Relaxed structures from a DFT study of Ti on Ge's site at the 90° Shockley partial in Ge (Fd-3m)

They can include metastable forms and reference structures, such as a clean host or a free molecule. Learned potentials proposed many of the starting structures, and made any amorphous part.

The defect in the dipole's cell (Ge575Ti), relaxed in r2SCAN:
576
Lattice="19.6666 -19.7399 -0.006 21.9507 19.7399 -0.0039 0 0 16.0607" pbc="T T T"
Ge 17.184 -13.563 0.047
Ge 24.123 -13.532 0.039
Ge 19.495 -12.737 0.037
Ge 26.391 -12.641 0.028
Ge 12.454 -10.289 0.034
Ge 19.46 -10.275 -0.007
Ge 14.792 -9.452 -0.002
Ge 10.131 -6.042 0.05
Ge 32.078 6.038 0.039
Ge 34.409 6.944 0.047
Ge 27.416 9.448 -0.004
Ge 29.754 10.284 0.03
Ge 15.841 12.705 0.04
Ge 22.717 12.744 0.039
Ge 18.11 13.563 0.046
Ge 25.029 13.566 0.048
Ge 21.947 -16.844 0.1
Ge 17.291 -16.024 0.091
Ge 7.801 -6.949 0.055
Ge 10.119 -3.517 0.072
Ge 5.281 -2.866 0.116
Ge 36.937 2.868 0.104
Ge 9.04 3.041 0.116
Ge 32.089 3.512 0.055
Ge 4.551 3.748 0.101
Ge 18.017 16.014 0.099
Ge 24.928 16.028 0.095
Ge 20.284 16.863 0.103
Ge 33.362 -3.218 0.162
Ge 39.626 -0.417 0.194
Ge 2.591 0.431 0.202
Ge 4.945 -0.404 0.269
Ge 37.266 0.408 0.258
Ge 32.761 -0.777 0.486
Ge 9.486 0.661 0.548
Ge 30.349 -0.788 1.434
Ge 11.861 0.678 1.49
Ge 32.039 -6.958 1.849
Ge 16.441 -0.409 1.761
Ge 23.391 -0.41 1.82
Ge 18.803 0.415 1.823
Ge 25.753 0.415 1.75
Ge 29.783 -10.185 1.927
Ge 25.211 -7 1.942
Ge 20.657 -6.165 1.942
Ge 27.511 -6.215 1.908
Ge 27.493 -3.784 1.92
Ge 20.764 -3.703 1.897
Ge 13.724 -3.627 1.897
Ge 16.125 -2.859 1.89
Ge 23.097 -2.861 1.885
Ge 19.097 2.867 1.886
Ge 26.073 2.862 1.883
Ge 12.306 3.061 1.862
Ge 28.481 3.612 1.881
Ge 21.43 3.708 1.895
Ge 14.616 3.773 1.874
Ge 14.673 6.215 1.914
Ge 21.542 6.17 1.939
Ge 16.979 7.003 1.94
Ge 23.873 6.994 1.948
Ge 10.124 7.135 1.932
Ge 12.419 10.34 1.916
Ge 15.991 -12.755 2.049
Ge 22.955 -12.731 2.04
Ge 15.966 -10.279 2.01
Ge 22.913 -10.279 1.993
Ge 18.295 -9.458 1.996
Ge 11.288 -9.428 2.042
Ge 25.202 -9.437 1.981
Ge 18.327 -6.991 1.953
Ge 11.302 -6.916 2.044
Ge 13.659 -6.115 1.958
Ge 29.837 -3.301 2.039
Ge 28.548 6.103 1.951
Ge 7.856 6.279 2.045
Ge 30.905 6.907 2.035
Ge 17.001 9.446 1.984
Ge 30.92 9.421 2.038
Ge 23.91 9.46 1.995
Ge 19.293 10.286 1.997
Ge 26.24 10.276 2.007
Ge 19.261 12.741 2.047
Ge 26.217 12.75 2.049
Ge 18.483 -16.85 2.107
Ge 20.773 -16.018 2.099
Ge 13.665 -13.604 2.064
Ge 20.663 -13.563 2.05
Ge 34.36 -6.272 2.064
Ge 6.59 -6.147 2.068
Ge 6.511 -3.67 2.109
Ge 36.61 -2.873 2.147
Ge 8.827 -2.764 2.119
Ge 33.376 2.736 2.09
Ge 5.693 2.907 2.119
Ge 35.696 3.655 2.096
Ge 7.913 3.844 2.11
Ge 21.553 13.57 2.055
Ge 21.448 16.027 2.104
Ge 23.737 16.859 2.109
Ge 34.426 -3.849 2.206
Ge 1.475 -0.416 2.201
Ge 40.741 0.426 2.193
Ge 36.151 -0.442 2.292
Ge 6.053 0.452 2.3
Ge 8.432 -0.319 2.485
Ge 33.735 0.275 2.452
Ge 29.271 0.223 3.546
Ge 12.924 -0.305 3.572
Ge 26.853 -0.439 3.736
Ge 15.321 0.435 3.743
Ge 19.92 -0.419 3.837
Ge 22.273 0.427 3.834
Ge 28.629 -9.437 3.946
Ge 28.628 -7.02 3.931
Ge 30.961 -6.364 3.942
Ge 24.103 -6.153 3.946
Ge 17.272 -3.696 3.904
Ge 24.173 -3.697 3.913
Ge 19.632 -2.874 3.9
Ge 26.478 -2.868 3.908
Ge 12.555 -2.757 3.895
Ge 29.658 2.707 3.86
Ge 15.665 2.882 3.871
Ge 22.562 2.881 3.898
Ge 17.986 3.7 3.897
Ge 24.924 3.702 3.897
Ge 11.257 3.95 3.893
Ge 18.091 6.158 3.942
Ge 25.029 6.169 3.949
Ge 11.26 6.354 3.927
Ge 13.569 7.076 3.917
Ge 13.565 9.505 3.926
Ge 26.372 -12.683 4.044
Ge 12.453 -10.291 4.048
Ge 19.46 -10.276 4.009
Ge 26.339 -10.25 3.994
Ge 14.791 -9.453 4.013
Ge 21.77 -9.449 3.996
Ge 14.819 -6.966 3.97
Ge 21.795 -6.99 3.956
Ge 17.172 -6.164 3.955
Ge 30.966 -3.973 4.048
Ge 20.402 6.995 3.952
Ge 27.384 6.963 3.96
Ge 27.416 9.45 4.008
Ge 20.436 9.455 3.997
Ge 15.874 10.259 4.003
Ge 22.748 10.282 4.008
Ge 29.754 10.284 4.044
Ge 21.939 -16.854 4.115
Ge 17.292 -16.022 4.106
Ge 17.185 -13.562 4.063
Ge 24.106 -13.555 4.055
Ge 19.496 -12.738 4.052
Ge 7.801 -6.949 4.069
Ge 10.131 -6.042 4.064
Ge 10.119 -3.517 4.086
Ge 33.177 -3.029 4.144
Ge 5.281 -2.867 4.13
Ge 36.936 2.874 4.122
Ge 9.04 3.042 4.129
Ge 32.091 3.493 4.065
Ge 4.541 3.732 4.116
Ge 32.077 6.026 4.051
Ge 34.407 6.941 4.062
Ge 15.851 12.687 4.064
Ge 22.718 12.744 4.055
Ge 18.116 13.566 4.064
Ge 25.029 13.566 4.063
Ge 18.054 16.018 4.148
Ge 24.927 16.028 4.109
Ge 20.312 16.868 4.136
Ge 39.627 -0.415 4.207
Ge 2.586 0.424 4.217
Ge 4.943 -0.405 4.282
Ge 37.266 0.415 4.273
Ge 32.716 -0.655 4.566
Ge 9.486 0.662 4.562
Ge 30.344 -0.675 5.511
Ge 11.861 0.679 5.504
Ge 16.438 -0.405 5.777
Ge 23.389 -0.407 5.836
Ge 18.801 0.416 5.838
Ge 25.753 0.421 5.773
Ge 27.524 -6.191 5.936
Ge 27.572 -3.753 5.9
Ge 20.751 -3.701 5.919
Ge 13.722 -3.626 5.912
Ge 16.121 -2.857 5.904
Ge 23.077 -2.856 5.913
Ge 19.095 2.868 5.901
Ge 26.073 2.868 5.897
Ge 12.305 3.062 5.876
Ge 28.484 3.608 5.881
Ge 21.429 3.709 5.91
Ge 14.616 3.775 5.884
Ge 14.672 6.218 5.923
Ge 15.968 -10.274 6.026
Ge 22.915 -10.275 6.01
Ge 29.774 -10.22 5.952
Ge 18.297 -9.455 6.011
Ge 25.206 -9.433 5.997
Ge 32.096 -7.107 5.968
Ge 18.326 -6.989 5.968
Ge 25.221 -6.988 5.958
Ge 20.655 -6.164 5.958
Ge 13.659 -6.114 5.973
Ge 29.883 -3.034 5.952
Ge 28.549 6.102 5.954
Ge 21.541 6.171 5.954
Ge 30.906 6.905 6.047
Ge 16.98 6.997 5.957
Ge 23.873 6.995 5.962
Ge 10.12 7.107 5.953
Ge 17.005 9.439 6.004
Ge 23.91 9.46 6.009
Ge 12.437 10.226 5.965
Ge 19.295 10.282 6.012
Ge 26.24 10.275 6.021
Ge 18.483 -16.849 6.124
Ge 20.773 -16.018 6.115
Ge 13.671 -13.59 6.081
Ge 20.663 -13.561 6.066
Ge 15.995 -12.748 6.064
Ge 22.955 -12.73 6.056
Ge 11.288 -9.428 6.056
Ge 11.301 -6.915 6.059
Ge 34.366 -6.255 6.064
Ge 6.591 -6.147 6.082
Ge 34.313 -3.824 6.135
Ge 6.512 -3.67 6.123
Ge 36.534 -2.89 6.137
Ge 8.828 -2.764 6.133
Ge 33.385 2.769 6.122
Ge 5.689 2.899 6.134
Ge 35.704 3.675 6.114
Ge 7.909 3.831 6.127
Ge 7.849 6.262 6.063
Ge 30.92 9.42 6.051
Ge 19.263 12.737 6.063
Ge 26.218 12.75 6.064
Ge 21.556 13.568 6.071
Ge 21.464 16.025 6.132
Ge 23.749 16.858 6.133
Ge 1.474 -0.419 6.218
Ge 40.74 0.428 6.209
Ge 36.166 -0.439 6.309
Ge 6.051 0.447 6.315
Ge 8.433 -0.32 6.498
Ge 33.787 0.33 6.489
Ge 12.923 -0.302 7.589
Ge 29.266 0.329 7.574
Ge 26.87 -0.418 7.756
Ge 15.32 0.442 7.76
Ge 22.272 0.431 7.85
Ge 28.627 -7.024 7.948
Ge 30.958 -3.935 7.93
Ge 17.263 -3.695 7.919
Ge 24.202 -3.689 7.914
Ge 19.617 -2.87 7.917
Ge 26.52 -2.863 7.892
Ge 12.555 -2.755 7.912
Ge 19.918 -0.417 7.852
Ge 29.647 2.772 7.896
Ge 15.66 2.893 7.891
Ge 22.562 2.884 7.913
Ge 17.986 3.697 7.914
Ge 24.923 3.707 7.911
Ge 11.256 3.94 7.912
Ge 11.261 6.341 7.949
Ge 13.578 7.036 7.95
Ge 19.46 -10.274 8.024
Ge 26.338 -10.251 8.01
Ge 14.792 -9.45 8.029
Ge 21.771 -9.446 8.012
Ge 28.629 -9.442 7.964
Ge 14.819 -6.964 7.986
Ge 21.798 -6.986 7.97
Ge 30.945 -6.332 7.954
Ge 17.171 -6.163 7.97
Ge 24.108 -6.147 7.959
Ge 18.09 6.154 7.959
Ge 25.029 6.172 7.963
Ge 20.401 6.993 7.969
Ge 27.387 6.959 7.971
Ge 13.583 9.45 7.974
Ge 27.417 9.447 8.021
Ge 20.437 9.453 8.015
Ge 15.873 10.261 8.015
Ge 22.749 10.279 8.024
Ge 21.939 -16.854 8.131
Ge 17.291 -16.02 8.123
Ge 17.186 -13.559 8.078
Ge 24.105 -13.556 8.07
Ge 19.497 -12.736 8.068
Ge 26.371 -12.685 8.059
Ge 12.454 -10.285 8.064
Ge 7.801 -6.95 8.084
Ge 10.131 -6.042 8.079
Ge 10.119 -3.516 8.102
Ge 33.176 -3.026 8.15
Ge 5.287 -2.868 8.147
Ge 36.936 2.875 8.136
Ge 9.038 3.034 8.146
Ge 32.09 3.519 8.09
Ge 4.541 3.731 8.132
Ge 32.078 6.042 8.071
Ge 34.409 6.949 8.078
Ge 29.755 10.283 8.058
Ge 15.845 12.694 8.07
Ge 22.72 12.741 8.071
Ge 18.112 13.563 8.077
Ge 25.031 13.563 8.079
Ge 18.016 16.016 8.137
Ge 24.936 16.026 8.128
Ge 20.284 16.863 8.138
Ge 39.63 -0.415 8.225
Ge 2.588 0.424 8.232
Ge 4.943 -0.408 8.298
Ge 37.274 0.415 8.292
Ge 32.724 -0.646 8.563
Ge 9.485 0.656 8.579
Ge 30.344 -0.652 9.495
Ge 11.86 0.677 9.524
Ge 16.44 -0.405 9.792
Ge 23.39 -0.404 9.85
Ge 25.751 0.429 9.786
Ge 20.751 -3.7 9.922
Ge 27.575 -3.746 9.903
Ge 13.723 -3.625 9.929
Ge 29.886 -3.027 9.862
Ge 16.122 -2.856 9.922
Ge 23.077 -2.854 9.907
Ge 18.803 0.416 9.856
Ge 19.096 2.868 9.918
Ge 26.072 2.875 9.912
Ge 12.304 3.06 9.897
Ge 28.476 3.636 9.915
Ge 21.43 3.708 9.927
Ge 14.614 3.774 9.915
Ge 15.969 -10.273 10.041
Ge 22.917 -10.273 10.025
Ge 29.774 -10.217 9.972
Ge 18.298 -9.454 10.027
Ge 25.207 -9.429 10.013
Ge 32.09 -7.096 9.971
Ge 18.328 -6.988 9.982
Ge 25.225 -6.985 9.971
Ge 20.657 -6.162 9.972
Ge 27.527 -6.184 9.952
Ge 13.659 -6.112 9.989
Ge 28.545 6.12 9.98
Ge 14.67 6.218 9.967
Ge 21.543 6.17 9.971
Ge 16.979 6.996 9.973
Ge 23.875 6.993 9.979
Ge 10.119 7.109 9.969
Ge 17.003 9.437 10.016
Ge 23.911 9.458 10.026
Ge 12.435 10.235 9.977
Ge 19.294 10.282 10.028
Ge 26.242 10.272 10.036
Ge 18.484 -16.848 10.138
Ge 20.774 -16.017 10.13
Ge 13.671 -13.59 10.095
Ge 20.664 -13.56 10.082
Ge 15.996 -12.747 10.08
Ge 22.956 -12.728 10.071
Ge 11.288 -9.425 10.073
Ge 11.302 -6.913 10.075
Ge 34.363 -6.255 10.074
Ge 6.591 -6.148 10.099
Ge 34.312 -3.824 10.141
Ge 6.514 -3.671 10.142
Ge 36.533 -2.891 10.146
Ge 33.385 2.768 10.138
Ge 35.703 3.674 10.129
Ge 7.909 3.832 10.142
Ge 7.85 6.263 10.079
Ge 30.906 6.914 10.067
Ge 30.921 9.425 10.069
Ge 19.261 12.737 10.077
Ge 26.219 12.747 10.08
Ge 21.555 13.567 10.084
Ge 21.454 16.025 10.132
Ge 23.742 16.857 10.14
Ge 8.829 -2.765 10.152
Ge 1.477 -0.419 10.233
Ge 40.746 0.428 10.223
Ge 5.689 2.899 10.15
Ge 36.164 -0.441 10.322
Ge 6.05 0.447 10.331
Ge 8.431 -0.32 10.517
Ge 33.781 0.325 10.501
Ge 12.925 -0.305 11.605
Ge 29.277 0.325 11.578
Ge 30.956 -3.932 11.84
Ge 26.874 -0.412 11.764
Ge 15.322 0.434 11.777
Ge 17.274 -3.695 11.935
Ge 24.181 -3.686 11.912
Ge 19.634 -2.873 11.933
Ge 12.556 -2.757 11.929
Ge 26.485 -2.85 11.875
Ge 19.923 -0.419 11.869
Ge 22.277 0.427 11.868
Ge 29.651 2.768 11.913
Ge 15.666 2.881 11.909
Ge 22.563 2.881 11.93
Ge 17.986 3.7 11.93
Ge 24.925 3.703 11.931
Ge 11.257 3.949 11.93
Ge 19.462 -10.274 12.039
Ge 26.342 -10.245 12.025
Ge 14.792 -9.45 12.044
Ge 21.774 -9.445 12.028
Ge 28.631 -9.428 11.981
Ge 14.821 -6.964 12.001
Ge 21.801 -6.985 11.984
Ge 28.635 -7.009 11.965
Ge 30.959 -6.326 11.971
Ge 17.173 -6.163 11.985
Ge 24.111 -6.144 11.973
Ge 18.091 6.158 11.976
Ge 25.03 6.169 11.982
Ge 11.259 6.353 11.97
Ge 20.403 6.994 11.984
Ge 27.384 6.965 11.996
Ge 13.566 7.081 11.981
Ge 13.559 9.512 12.02
Ge 20.437 9.454 12.03
Ge 27.416 9.45 12.042
Ge 15.872 10.259 12.026
Ge 22.749 10.28 12.039
Ge 21.94 -16.853 12.146
Ge 17.293 -16.021 12.138
Ge 17.187 -13.56 12.094
Ge 24.107 -13.553 12.086
Ge 19.498 -12.735 12.084
Ge 26.373 -12.679 12.075
Ge 12.455 -10.286 12.079
Ge 7.801 -6.949 12.101
Ge 10.131 -6.042 12.096
Ge 10.12 -3.517 12.119
Ge 36.938 2.874 12.149
Ge 32.092 3.516 12.107
Ge 4.542 3.734 12.147
Ge 32.079 6.041 12.087
Ge 34.409 6.949 12.093
Ge 29.754 10.285 12.076
Ge 15.848 12.685 12.074
Ge 22.718 12.743 12.085
Ge 18.111 13.564 12.089
Ge 25.03 13.564 12.094
Ge 18.031 16.016 12.138
Ge 24.927 16.027 12.141
Ge 20.295 16.865 12.146
Ge 33.171 -3.034 12.156
Ge 5.281 -2.868 12.162
Ge 39.634 -0.415 12.236
Ge 2.587 0.425 12.248
Ge 9.04 3.042 12.164
Ge 4.943 -0.406 12.316
Ge 37.279 0.415 12.301
Ge 32.717 -0.66 12.566
Ge 9.486 0.662 12.595
Ge 30.332 -0.73 13.482
Ge 11.861 0.678 13.537
Ge 29.837 -3.143 13.783
Ge 16.441 -0.409 13.808
Ge 25.763 0.416 13.807
Ge 27.517 -3.755 13.873
Ge 20.768 -3.701 13.945
Ge 13.725 -3.627 13.944
Ge 16.126 -2.86 13.937
Ge 23.101 -2.86 13.934
Ge 23.398 -0.409 13.868
Ge 18.803 0.415 13.87
Ge 19.097 2.867 13.933
Ge 26.074 2.865 13.931
Ge 12.305 3.06 13.91
Ge 28.48 3.622 13.935
Ge 21.431 3.708 13.942
Ge 14.616 3.772 13.923
Ge 22.918 -10.274 14.041
Ge 29.779 -10.188 13.994
Ge 18.297 -9.455 14.041
Ge 25.208 -9.427 14.028
Ge 18.329 -6.988 13.997
Ge 25.225 -6.987 13.986
Ge 20.659 -6.163 13.987
Ge 27.524 -6.186 13.973
Ge 13.66 -6.114 14.005
Ge 28.546 6.11 13.999
Ge 14.673 6.215 13.97
Ge 21.543 6.17 13.986
Ge 16.978 7.003 13.989
Ge 23.874 6.994 13.995
Ge 10.122 7.133 13.988
Ge 17.001 9.448 14.034
Ge 23.91 9.46 14.041
Ge 19.294 10.284 14.042
Ge 12.408 10.352 14.025
Ge 20.774 -16.016 14.145
Ge 13.669 -13.596 14.11
Ge 20.665 -13.56 14.098
Ge 15.994 -12.75 14.095
Ge 22.957 -12.727 14.087
Ge 15.968 -10.275 14.055
Ge 11.288 -9.427 14.088
Ge 11.302 -6.915 14.091
Ge 32.021 -6.942 14.091
Ge 34.359 -6.285 14.075
Ge 6.59 -6.147 14.114
Ge 34.36 -3.867 14.105
Ge 36.555 -2.886 14.145
Ge 35.701 3.665 14.144
Ge 7.855 6.277 14.096
Ge 30.905 6.911 14.082
Ge 30.92 9.424 14.084
Ge 26.24 10.275 14.054
Ge 19.259 12.74 14.091
Ge 26.217 12.75 14.096
Ge 21.552 13.569 14.099
Ge 21.45 16.026 14.149
Ge 18.484 -16.85 14.154
Ge 6.511 -3.67 14.156
Ge 8.827 -2.764 14.166
Ge 40.742 0.426 14.241
Ge 33.383 2.752 14.155
Ge 5.692 2.906 14.165
Ge 7.912 3.843 14.159
Ge 23.739 16.859 14.158
Ge 1.476 -0.416 14.251
Ge 36.167 -0.442 14.327
Ge 6.053 0.452 14.346
Ge 8.432 -0.319 14.531
Ge 33.781 0.299 14.502
Ge 12.925 -0.305 15.619
Ge 29.3 0.279 15.581
Ge 26.889 -0.43 15.788
Ge 15.322 0.434 15.79
Ge 24.219 -3.69 15.945
Ge 19.633 -2.874 15.947
Ge 26.545 -2.872 15.917
Ge 12.556 -2.757 15.943
Ge 19.921 -0.42 15.882
Ge 22.275 0.426 15.88
Ge 29.657 2.741 15.929
Ge 15.665 2.883 15.92
Ge 22.563 2.88 15.945
Ge 17.986 3.7 15.944
Ge 24.924 3.702 15.944
Ge 11.257 3.948 15.942
Ge 26.378 -10.194 16.039
Ge 21.771 -9.447 16.042
Ge 28.671 -9.328 15.992
Ge 14.821 -6.966 16.016
Ge 21.8 -6.986 15.999
Ge 28.753 -6.879 15.975
Ge 17.173 -6.165 16
Ge 24.11 -6.149 15.988
Ge 30.964 -5.733 16.008
Ge 17.274 -3.697 15.95
Ti 30.959 -3.044 15.988
Ge 18.091 6.158 15.989
Ge 25.029 6.168 15.996
Ge 11.261 6.351 15.978
Ge 20.402 6.996 15.999
Ge 27.385 6.961 16.011
Ge 13.57 7.07 15.977
Ge 13.566 9.495 15.997
Ge 20.436 9.456 16.044
Ge 15.868 10.273 16.046
Ge 22.748 10.282 16.054
